Computed values

r2SCAN+rVV10 predicts that Cs6Ho21S34Cl [C2/m] has an electron band mass of 0.61 m₀.

r2SCAN+U predicts that LuFeTeO6 [#163] has an electron band mass of 22.00 m₀.

r2SCAN+rVV10 gives Rb4La3ScSe8 [#166] an electron band mass of 0.77 m₀.

r2SCAN+U predicts that Ca6MoO8 [I4/mmm] has an electron band mass of 3.00 m₀.

r2SCAN+U predicts that CoAl3O6 [#146] has an electron band mass of 4.90 m₀.

r2SCAN+rVV10 gives Ca6AsP2Cl3 [C2/m] an electron band mass of 0.48 m₀.

r2SCAN predicts that Tl3ScF6 [#225] has an electron band mass of 0.62 m₀.

r2SCAN gives BaAgScS3 [#62] an electron band mass of 0.94 m₀.